Measurements on NiAl (β′, Pm-3m) find a formation enthalpy of -118 kJ/mol (298 K). PBE gives NiAl (P-6m2, no. 187) a formation energy of -0.5 eV/atom.